At the PBEsol level, Li<sub>4</sub>SeO<sub>5</sub> (001) [C2/c, monoclinic] (3.9 Å thick layer) shows an electron affinity of 2.6 eV.

According to PBEsol, a Cu-on-vanadium substitution in α-Sr<sub>2</sub>VO<sub>4</sub> (site fraction 1/5) has a density of states N(E) averaged over approximately E<sub>F</sub> ± 0.4 eV of 0.357 states/eV per atom, a spin polarization ratio near the Fermi energy of 15.94 %, a total magnetic moment per cell of 2.017 μB and a largest atomic spin magnetic moment of 0.430 μB.

According to HSE06, the (010) surface of TlInF3 [C2/m] (6.5 Å film) has an ionization energy of 5.8 eV.

At the r²SCAN level, a neutral Ni vacancy in NiZrF6 [R-3] (32-atom cell) (remark: doubtful) shows a total magnetic moment per cell of 8 μB and a largest atomic spin magnetic moment of 2.066 μB.

According to OFR2, ordered SrAs<sub>1.5</sub>P<sub>1.5</sub> [Cm, monoclinic] (remark: doubtful: it includes the strain energy of another functional's geometry) has a ΔH<sub>f</sub> of -0.7 eV per atom.

According to MACE-MPA-0 (machine-learned potential), a neutral Xe interstitial defect in RbBeI<sub>3</sub> [C2/m, monoclinic] (30-atom cell, chemical potentials of the pure elements) has a formation energy of 0.6 eV.

According to PBEsol, KSmF<sub>4</sub> (001) [Pnma, orthorhombic] (15.3 Å thick layer) (remark: doubtful: the run may have ended in a false, metastable or unconverged electronic or spin state) has a γ<sub>surf</sub> of 0.4 J/m2.

At the LDA level, Ti<sub>2</sub>NbAl<sub>3</sub> [Cmmm, orthorhombic] shows a density of states N(E) averaged over approximately E<sub>F</sub> ± 0.4 eV of 0.721 states/eV per atom.

At the MACE-MPA-0+D3(BJ) (machine-learned potential) level, Ru substituting for Sb (3-fold site) in Sb2AsS2 [C2/m] (1 in 12) shows a substitution energy of 1.2 eV.

According to optB88-vdW, a Bi-on-Ta substitution in TaPd<sub>2</sub> [Immm, orthorhombic] (site fraction 1/9) (remark: doubtful: it includes the strain energy of another functional's geometry) has a substitution energy of 2.5 eV.

According to MS1, KRbCdCl2Br2 [Cmcm] has a ΔH<sub>f</sub> of -1.6 eV per atom.

At the PET-OMAD-S (machine-learned potential) level, ZrTa<sub>2</sub>Nb<sub>3</sub> (110) [P4/mmm, tetragonal] (4.7 Å thick layer) shows a γ<sub>surf</sub> of 2.0 J/m2.